Calculated properties

* (010)-oriented ordered In0.25Al0.75P surface [Cm, monoclinic], 9.8 Å film: PBEsol+D3(BJ) theoretical band gap 1.7 eV
* CaIrGaSn [Cmc21], (110) surface, 11.8 Å film: HSE06 (remark: doubtful: it includes the strain energy of another functional's geometry) surface energy 1.2 J/m²
* HfZrSnSe6 [R3], sheet, 2 layers: r²SCAN+rVV10 ionization potential 6.2 eV
* Ca2Mn3O8 [C2/m, monoclinic]: PBEsol (remark: not the ground state) formation energy -2.3 eV per atom
* ordered CdS0.75Se0.25 [P3m1, trigonal], neutral Cd vacancy (VCd) (site 3 of 4), 32-atom cell, from the pure elements: r2SCAN formation energy 4.3 eV
* Ir2PtCuAl8 [P422, tetragonal]: GAM density of states within about 0.4 eV of the Fermi level 0.415 states/eV per atom
* Ca3Hf2SnN6 [C2/m, monoclinic]: MS0 hole mass (harmonic mean over directions) 0.463 m_e, energy of mixing from CaHfN2 and CaSnN2 in the R-3m structure 39.16 meV/atom
* ZrNb4VN6 [R3, rhombohedral], neutral N vacancy (Vac_N) (site 1 of 2), 48-atom cell: r2SCAN density of states within about 0.4 eV of the Fermi level 0.340 states/eV per atom
* Sc4SiTe3 [I4/mmm, tetragonal]: HISS density of states within about 0.4 eV of the Fermi level 0.352 states/eV per atom
* InAlP2 [Aem2], neutral P vacancy (next to 2 Al and 2 In), 32-atom cell, from the pure elements: MACE-MPA-0 (machine-learned potential) formation energy 2.6 eV
* Sc5Ge2Te2 [Cmce, orthorhombic], neutral Sc antisite on the Ge site (ScGe), 36-atom cell: HSE06 density of states within about 0.4 eV of the Fermi level 0.649 states/eV per atom
* MnGa2O4 [I-4, tetragonal], neutral Ga vacancy (VGa) (site 1 of 2), 35-atom cell, from the pure elements: PBEsol formation energy 4.3 eV